DFT results

formula	system	method	remark	initial-state ΔBE(Ga 1s) vs. the Ga mean in the defect-free film [eV]	Ga 1s binding energy shift without final-state effects, relative to the same atom in the absence of the defect [eV]
InGaZnO<sub>4</sub> (amorphous, quench rate = 270 K/ps)	Ga atom (bonded to 5 O; 3.59 Å from the defect) at interstitial H (charge -1; as H on metal; nearest metals Ga at 1.7 Å, In at 2.3 Å, Ga at 2.5 Å, Ga at 2.6 Å and Zn at 3.1 Å)	DFT (r2SCAN)	not checked against measurements; a learned potential made the glass; usually not the lowest form at this charge; without the cell's charged background, about 0.2 eV higher per unit of positive charge; with the core hole its sign may differ	0.16	-0.10